Simulation summary

Crystal  Symmetry  Method  Remark  Energy of mixing from Mo2STe3 and Mo2SSe3 in the Pmn21 structure [meV/atom]
Mo4S2Te5Se  Pm  PET-OMat-S (machine-learned potential)  doubtful: it includes the strain energy of another functional's geometry  -2.474